Simulation summary

| Crystal | Case | Functional | Remark | IR band intensity per simulation cell (electric field along the surface normal) [km/mol] |
|---|---|---|---|---|
| α-cristobalite SiO2(101) with 4.9 single silanols per nm² | band of the C-C stretch of CH bonded to two C and Zr (the lower in wavenumber of 2 such; one mode per cell) at the reacting site after the step O-SiMe3* + ZrCp(NMe2)3 → O-Zr(C5H5)(NMe2)2* + SiMe3(NMe2) (earlier: SiMe3(NMe2) binds at O-H and loses NMe2 as HNMe2), 1.6 nm² cell | rev-vdW-DF2 | not checked against measurements; the product may have lower forms | 0.6 |